PBE gives a neutral P vacancy defect (site 3 of 3) in Zn<sub>3</sub>PbSn<sub>2</sub>P<sub>6</sub> (zinc lead tin phosphide) (space group P-4m2) (24 atoms per supercell, pure elements as reference) a formation energy E<sub>f</sub> of 0.6 eV.